Computed values

r2SCAN run on HfMoAl in Amm2, No. 38 finished: bulk modulus = 159 GPa